Computed values

r²SCAN run on rhombohedral Sb1 Sn4 Te2 [R-3m] finished: formation energy = -0.1 eV/atom
r²SCAN run on tetragonal Ni11 Ta2 Te1 Ti2 [I-4m2] finished: formation energy = -0.4 eV/atom
r²SCAN run on PbY2S4 [Cmcm] finished: formation energy = -1.9 eV/atom
r²SCAN run on cubic Ru2 Si1 Zn1 [Fm-3m] finished: formation energy = -0.4 eV/atom
r²SCAN+U run on monoclinic Co2 H2 Ni13 O32 Zn15 [Cm] finished: formation energy = -1.4 eV/atom
r²SCAN run on LaAg2AlS4 [I222] finished: formation energy = -1.2 eV/atom
r²SCAN+rVV10 run on cubic ordered Cs0.125K0.875Si [Pa-3] finished: formation energy = -0.1 eV/atom
r²SCAN+rVV10 run on monoclinic In6 Se7 [P21/m] finished: formation energy = -0.6 eV/atom
r²SCAN run on tetragonal N9 Sc7 [P4/mmm] finished: formation energy = -1.8 eV/atom
r²SCAN run on trigonal Co3 Fe2 Ga1 [P-3m1] finished: formation energy = -0.2 eV/atom
optB86b-vdW run on monoclinic Cl1 I2 Y2 [C2/m] finished: formation energy = -1.4 eV/atom
r²SCAN run on tetragonal O2 V1 [P4/nmm] finished: formation energy = -2.5 eV/atom; vs expt.: O2 V1 (P21/c): formation enthalpy = -172 kcal/mol (298 K)
r²SCAN+rVV10 run on BaTi(PO4)2 [C2/m] finished: formation energy = -3.0 eV/atom
r²SCAN run on orthorhombic Mo1 N2 Ti1 [Pmmn] finished: formation energy = -1.2 eV/atom
HSE run on triclinic K4 Mo2 O9 [P1] finished: formation energy = -1.9 eV/atom
HSE run on monoclinic F1 Fe1 O4 S1 [C2/c] finished: formation energy = -1.7 eV/atom
HSE06+D3 run on triclinic As4 Br1 C12 F31 N12 [P1] finished: formation energy = -1.2 eV/atom
r²SCAN+rVV10 run on orthorhombic Al1 Sb1 [Pnnm] finished: formation energy = -0.2 eV/atom; vs expt.: Al1 Sb1 (cubic, F-43m): formation enthalpy = -50.2 kJ/mol (298 K)
r²SCAN+rVV10 run on Sc2O3 [C2/m] finished: formation energy = -3.8 eV/atom; vs expt.: Sc2O3 (Ia-3): formation enthalpy = -1909.9 kJ/mol, or -3.959 eV/atom (298 K)
r²SCAN run on monoclinic Ba3 N28 Si16 Y2 Zr2 [Pm] finished: formation energy = -1.4 eV/atom
r²SCANh run on MgSc7In23TcS48 [R3] finished: formation energy = -1.1 eV/atom
HSE run on monoclinic Ca1 La1 Mg1 O6 Ta1 [Pc] finished: formation energy = -3.2 eV/atom
r²SCAN+U run on cubic Al2 Na3 O12 V3 [Ia-3d] finished: formation energy = -2.7 eV/atom
r²SCAN run on tetragonal Ba5 In8 Na2 Se5 [I4/mmm] finished: formation energy = -1.2 eV/atom
r²SCAN run on MoGeSi [Pnma] finished: formation energy = -0.3 eV/atom
r²SCAN run on cubic Ca2 Ge3 Th2 [I213] finished: formation energy = -0.7 eV/atom
r²SCAN run on cubic Al2 C1 Ta3 [P4132] finished: formation energy = -0.5 eV/atom
r²SCAN run on trigonal B8 F1 N1 Sc6 [P3m1] finished: formation energy = -1.3 eV/atom
r²SCAN run on trigonal O17 Re4 Zn3 [P-3m1] finished: formation energy = -1.7 eV/atom
r²SCAN+rVV10 run on rhombohedral ordered IrSb1.5As1.5 [R-3] finished: formation energy = -0.4 eV/atom
r²SCAN run on cubic Ga7 Pd16 Y6 [Fm-3m] finished: formation energy = -0.9 eV/atom
r²SCAN run on Ba4La16Ni20Sn37Sb3 [Cm] finished: formation energy = -0.7 eV/atom